First-principles data

AlGaNP (space group P3m1), (112̄0)-oriented surface, 8.9 Å thick film; RPBE; electron affinity: 4.24 eV
AlGaSc₂N₄ (space group P3m1), (112̄0)-oriented surface, 5.0 Å thick film; GGA-PBE (remark: doubtful: it includes the strain energy of another functional's geometry); surface energy: 1.61 J/m2
WGeSi (space group Cmcm), (0 0 1)-oriented surface, 9.2 Å thick film; GGA-PBE; density of states within about 0.2 eV of the Fermi level: 0.615 states/eV per atom
gallium(II) sulfide (GaS) (space group R3̄m), ultrathin sheet, number of layers: 2; PBE+D3(BJ); ionization energy: 5.90 eV; vs measured: GaS (P63/mmc): ionisation energy 6.5 eV